Q: What does PET-OMAD-S (machine-learned potential) give for BaSrTi2O6 [Fm-3m] (remark: doubtful: the cell and its end members may not have kept one structure)?
A: The energy of mixing from SrTiO3 and BaTiO3 in the Pm-3m structure is 6.448 meV/atom.